First-principles data

According to r2SCAN meta-GGA, an In atom (bonded to 6 O; 3.48 Å from the defect) at interstitial H (charge -1; as H on metal; nearest metals Zn at 1.8 Å, In at 1.9 Å, Zn at 3.0 Å, Zn at 3.1 Å and In at 3.2 Å) in In-Ga-Zn oxide (amorphous, 4:2:3 metal atomic ratio) (remark: not checked against measurements; a learned potential made the glass; usually not the lowest form at this charge; without the cell's charged background, about 0.2 eV higher per unit of positive charge; with the core hole its sign may differ) has an initial-state In 1s core-level shift (CLS) from the mean In binding energy in the defect-free film of 0.04 eV and an In 1s binding energy shift in the initial-state approximation, relative to the same atom without the defect of -0.05 eV.

According to r2SCAN meta-GGA, an In atom (neighbours O at 2.12, 2.13, 2.16, 2.21, 2.33 and 2.52 Å; nearest metal Zn at 3.05 Å) in amorphous InGaZnO₄ (pristine, quenched model 6) (remark: not checked against measurements; a learned potential made the glass) has an initial-state In 1s core-level shift (CLS) from the mean In binding energy in the defect-free film of 0.36 eV.

According to r2SCAN meta-GGA, an In atom (bonded to 6 O; 2.74 Å from the defect) at an O vacancy holding two H (charge +2; as one H on metal and a hydroxyl; the missing O was bonded to 1 In and 2 Ga; nearest metals In at 1.8 Å, Ga at 1.8 Å, Ga at 2.7 Å, Ga at 2.9 Å and Ga at 3.5 Å) in amorphous In-Ga mixed oxide with a molar In-to-Ga ratio of 3:1 (remark: not checked against measurements; a learned potential made the glass; without the cell's charged background, about 0.2 eV higher per unit of positive charge; with the core hole its sign may differ) has an initial-state In 1s core-level shift (CLS) from the mean In binding energy in the defect-free film of 0.45 eV and an In 1s binding energy shift in the initial-state approximation, relative to the same atom without the defect of 0.37 eV.

At the r2SCAN meta-GGA level, an In atom (bonded to 5 O; 3.44 Å from the defect) at interstitial H (charge -1; as H on metal; nearest metals In at 1.7 Å, Zn at 2.3 Å, Ga at 3.0 Å, In at 3.4 Å and In at 3.4 Å) in In-Ga-Zn oxide (amorphous, 2:1:1 metal atomic ratio) (remark: not checked against measurements; a learned potential made the glass; usually not the lowest form at this charge; without the cell's charged background, about 0.2 eV higher per unit of positive charge; with the core hole its sign may differ) shows an initial-state In 1s core-level shift (CLS) from the mean In binding energy in the defect-free film of -0.24 eV and an In 1s binding energy shift in the initial-state approximation, relative to the same atom without the defect of -0.13 eV.